Calculated properties

With LAK, we obtain for LuO3Sc (space group R3m, no. 160) a conduction-band effective mass of 0.91 m0.

With r2SCAN+rVV10, we obtain for Ge6SnSe8 (space group R-3) (+1.2% shear strain between [1-100] and [0001]) a conduction-band effective mass of 0.68 m0.

With EV93, we obtain for MgCd2Hg2S5 (space group R3m) a conduction-band effective mass of 0.15 m0.

Calculations on C14H16N2O6 (space group P-1) (at 4 GPa) with r2SCAN+D3(BJ) (remark: doubtful) yield a conduction-band effective mass of 3.34 m0.

With HLE16, we obtain for C7Si4Ti3 (space group R3m, no. 160) (ε_biax = +0.8% in the (0001) plane) (remark: doubtful) a conduction-band effective mass of 0.98 m0.

With DFT (PBEsol), we obtain for BaCs2Sn2Te4 (space group C2/m, no. 12) a conduction-band effective mass of 0.24 m0.

Calculations on hawleyite (CdS) (+1% [110] uniaxial strain) with DFT-LDA yield a conduction-band effective mass of 0.10 m0. As measured, unstrained CdS (P63mc) has an electron mass of 0.2 m_e (at Γ).

Calculations on C3H7NO2Te (space group P212121, no. 19) with DFT-LDA yield a conduction-band effective mass of 2.32 m0.

Calculations on S2SeTe3Zn6 (space group P1, no. 1) (at 1 GPa) with DFT (r2SCAN) yield a conduction-band effective mass of 0.14 m0.

With DFT (r2SCAN), we obtain for Co5Sb5V4 (space group I-4, no. 82) (ε_biax = -1% in the (100) plane) (remark: doubtful) a conduction-band effective mass of 1.13 m0.

With optPBE-vdW, we obtain for GeO2 (space group I4/m, no. 87) a conduction-band effective mass of 0.33 m0.

Calculations on C4H10N2O4 (space group Pccn, no. 56) with HISS yield a conduction-band effective mass of 2.71 m0.

Calculations on C4Cl6 (space group C2/m, no. 12) with HSE06+D3 yield a conduction-band effective mass of 1.80 m0.

Calculations on S2Sn (space group Fd-3m, no. 227) (at 3 GPa) with MN15-L yield a conduction-band effective mass of 0.37 m0.

With SCAN+rVV10, we obtain for BrClO2Tl2 (space group Pmm2, no. 25) a conduction-band effective mass of 0.22 m0.

Calculations on LiLu2NbO6 (space group P21/c, no. 14) with r2SCAN+SOC yield a conduction-band effective mass of 1.35 m0.